Computed values

## Fe₇Nb₂Ta₄ (R3̄m)
r²SCAN results
density of states at the Fermi level with spin-orbit coupling: 0.79 per eV per atom
E_coh (SOC): 5.84 eV atom⁻¹